Simulation summary

Q: What does r2SCAN on HSE06 geometries give for a vacancy of Al next to a vacancy of O in θ-Al2O3 (C2/m) (charge +1, spin 1, on the Al site with 4 O at a mean 1.77 Å and the O site with 3 Al at a mean 1.83 Å, about C1 symmetry, nucleus: Al with 4 O at 1.75 to 1.79 Å, 3.41 Å from the atom with the most spin)?
A: The ²⁷Al C_Q is -7.13 MHz and the net unpaired spin inside the atomic Voronoi polyhedron is -0.003 electrons.